DFT results

At the r²SCAN on r²SCAN+rVV10 geometries level, a surface O atom (bonded to Hf, and to Hf of the adsorbate; level with the adsorbate-free surface's top heavy atom) beside the adsorbed product of the step O-Hf(NMe2)3* + H2O → O-Hf(NMe2)2(OH)* + HNMe2 (earlier: Hf(NMe2)4 binds at O-H and loses NMe2 as HNMe2) on amorphous HfO2 surface with OH at an areal density of 6.7 nm⁻² (coverage 0.84 per nm²) (remark: one small patch, and a learned potential made the glass; the product may have lower forms) shows a ground-state Bader charge of O of -1.22 e and a final-state partial charge on O from Bader analysis, including the charge of the core hole of -0.72 e.
According to r2SCAN, the nitrogen-vacancy–hydrogen complex near the interface of Si3N4-capped polar GaN (5.1 Å into the amorphous Si3N4 from interface 1, the Ga face, (0001), of GaN against Si3N4) (remark: one site in one model; includes a wider rearrangement of the stack; the passivant doesn't stay bonded at the defect; its rebonding leaves an atom further out short of a bond; its depth differs with its charge; not checked against measurements) has a ΔE_rxn for passivation at E_F = (E_C + E_V)/2 of GaN (molecular H2 reservoir, negative = exothermic) of -1.28 eV.
At the r2SCAN level, an O atom (bonded to 1 In, 1 Ga and 1 Zn; 3.54 Å from the defect) at an O vacancy (charge 0; the missing O was bonded to 1 In and 2 Zn; nearest metals Zn at 1.6 Å, Zn at 1.7 Å, In at 1.8 Å, Zn at 2.8 Å and In at 3.0 Å) in amorphous In-Ga-Zn-O (In:Ga:Zn = 1:1:4) (remark: not checked against measurements; a learned potential made the glass; with the core hole its sign may differ) shows an O 1s BE shift (initial state only) vs. mean O BE of the defect-free film of -0.54 eV and an initial-state O 1s core-level shift (CLS) from the same atom's binding energy in the pristine structure of -0.32 eV.
At the r²SCAN+rVV10 level, a gain peak (mostly the symmetric C-H stretch of CH3 bonded to C) in the infrared difference spectrum (after less before, reacting groups only, field normal to the surface, 20 cm-1 line width) of the step Ru(dmbd)(CO)3 → Ru(dmbd)(CO)2* + CO* (dmbd = 2,3-dimethylbutadiene) on uncovered (110) face of molybdenum (1.1 nm² cell) (remark: not checked against measurements; the product may have lower forms) shows an IR intensity gain per cell, expressed as a single line of equal peak height of 8.7 km/mol.
At the ωB97M-V/SMD//B3LYP-D4 with no outer waters level, [Cd(C6H5O2)(H2O)4]+ in water (distorted octahedral, singlet, ligand bound by 1 phenolic O and 1 phenolic OH, protonated at coordinated phenolic O; ligand, in any protonation state: catecholate) shows an IAO charge on Cd of 1.59 e, an intrinsic atomic orbital charge on the catecholate ligand of -0.83 e, a mean IAO fragment charge per aquo ligand of 0.06 e and a most positive H atomic charge (IAO) of 0.433 e.
According to r²SCAN ΔSCF on r²SCAN+rVV10 geometries, a C atom (bonded to 3 H and C; one of 6 alike) of intact adsorbed W(NtBu)2(NMe2)2 on bare NiSi(010), in the setting Pnma, whose b is the shortest axis (coverage 0.44 per nm²) (remark: its lab check passed, but had no case like this; the thin slab distorts; the surface is metastable, as it has a lower form; partly dissociated, with a bond stretched by over 18%; a charge-transfer final state, so the main line may lie higher) has a C 1s core-level binding energy relative to E_F (calibrated against one experimental peak) of 285.13 eV.
According to LC-ωPBE-D3(BJ)/SMD//B3LYP-D4, H3PO4-facilitated water attack on cluster-modeled SiO2 (SiF3-OSi(OH)F2) with Si-O bond rupture in an aqueous medium (3 further explicit waters, etchant at 1 mol/L, associative path) (remark: this method missed its lab check) has a ΔG of the reactant complex vs. separated reactants (25 °C) of 4.3 kJ/mol, a relative Gibbs energy of intermediate 1 (adduct, 25 °C, separated reactants = 0) of 3.5 kJ/mol, a Gibbs energy ΔG of transition state 2 (transfer of hydrogen) relative to the infinitely separated reactants at 25 °C of 3.7 kJ/mol, a ΔG of the second intermediate vs. separated reactants (adduct, 25 °C) of -6.0 kJ/mol, a Gibbs free energy of the third intermediate (adduct) relative to the separated reactants at 25 °C of 30.3 kJ/mol and a fourth transition-state free energy with respect to infinitely separated reactants (silicon–oxygen bond cleavage, 25 °C) of 39.5 kJ/mol.
At the r²SCAN+rVV10//rev-vdW-DF2 level, the reaction HCOOH* → HCOO* + H* on Rh(111) precovered with 3.0 CH2CHCH2 per nm² (1.01 nm² cell) (remark: the same calculation in rev-vdW-DF2 missed its lab check on clean surfaces' barriers; the slab's lower magnetic state isn't used) shows an E_TS − E_IS, with the adsorbed reactant as initial state of 0.19 eV, an E_a of the reverse step, with the products adsorbed apart as the reference of 1.16 eV and a TS energy shift, covered minus clean surface, gas-referenced of -0.10 eV.
At the r2SCAN level, nitrogen incorporated on the carbon sublattice next to beryllium incorporated on the silicon sublattice (NC–BeSi) in 4H-CSi (in its lowest form at each charge) (remark: not checked against measurements) shows a lowest principal value of the elastic dipole tensor for q = -1, E_F = E_VBM (positive = expansive) of -7.5 eV, a P_2 (principal elastic dipole components ordered P_1 ≤ P_2 ≤ P_3, positive = expansive), q = -1, E_F = E_VBM of -7.5 eV and a P_1 in the -1 charge state for E_F = E_v (elastic dipole principal values ordered P_1 ≥ P_2 ≥ P_3, positive for dilatation of the crystal) of -1.0 eV.
According to ωB97M-V//ωB97X-D3(BJ), the gas-phase protolysis Ni(Me-amd)2 + HI → Ni(Me-amd)I + HMe-amd (HMe-amd: N,N'-dimethylacetamidine, Me-amd: N,N'-dimethylacetamidinate) (remark: this method missed its lab check on activation energies; spin-contaminated) has a 298 K enthalpy of the transition structure for elementary step 2 of 2 on the singlet PES relative to infinitely separated reactants of -89.1 kJ/mol.
At the r²SCAN on HSE06 geometries level, gallium incorporated on the hafnium sublattice next to aluminum incorporated on the hafnium sublattice (GaHf–AlHf) in HfO4Zr [Pc] (polar orthorhombic phase, Hf and Zr in alternate (001) planes, charge -1, spin 1/2, about C1 symmetry, nucleus: Zr with 7 O at 2.02 to 2.31 Å, 2.22 Å from the atom with the most spin) (remark: this charge is never the stable one; the isotropic part is numerically unsure by about 3 MHz; the isotropic part lacks core polarization; in a test radical the isotropic part was over 25% off the all-electron value) shows a ⁹¹Zr isotropic hyperfine coupling constant of 5.67 MHz.
According to r²SCAN+rVV10//rev-vdW-DF2, Al(CH3)2Cl2* → Al(CH3)2Cl* + Cl* on Al/Cu-terminated η2-CuAl(001) (axes b < c < a) (remark: the same calculation in rev-vdW-DF2 missed its lab check; no saddle, as the path falls straight to the products; the top lies below the separated reactants or products) has a maximum energy along the proposed reaction path, relative to the adsorbed reactant of -0.10 eV.
According to rev-vdW-DF2, the band of the C-H stretch of CH3 bonded to N (the highest in wavenumber of 3 such; 2 modes per cell) at the reacting site before the step NMe2* + H* → HNMe2 (earlier: HNMe2 dissociates at a bond to H) on uncovered (111) face of iridium (1.0 nm² cell) has a mean bond distance of the stretching bonds of 1.106 Å.
According to LAK ΔSCF on r²SCAN geometries, an In atom (neighbours O at 2.06, 2.17, 2.17, 2.22 and 2.23 Å; H at 1.92 Å; nearest metal In at 2.97 Å; 1.92 Å from the defect) at interstitial H (charge -1; as H on metal; nearest metals In at 1.9 Å, In at 2.0 Å, In at 2.2 Å, In at 3.0 Å and Zn at 3.3 Å) in amorphous In-Zn oxide (In:Zn = 2:1) (remark: not checked against measurements; a learned potential made the glass; usually not the lowest form at this charge; includes a lasting rearrangement of the glass; without the cell's charged background, about 0.2 eV higher per unit of positive charge) has a ΔE_B(In 3d) with respect to the pristine-film In average of -0.07 eV.
At the RPBE on r²SCAN geometries level, the gallium recoil atom in GaSb [F-43m] (bonded to 4 Sb, 144-atom cell at 0 K, kicked about 3° off [111], 3° from pointing at a bonded neighbour, on a line that passes 0.1 Å from the Sb atom 2.6 Å ahead, one trajectory after a recoil of 14.3 eV) (remark: not checked against measurements) shows a stored energy of the relaxed damage of 3.14 eV.
At the rev-vdW-DF2 level, NH2NH adsorbed on Ru(0001) precovered with 2.9 PF3 per nm² (1.02 nm² cell) shows a sum of net atomic Bader charges over the adsorbate of -0.20 e, a ΔΦ (after minus before adsorption) of -0.61 eV and a highest harmonic vibrational frequency of the adsorbate of 3358 cm-1.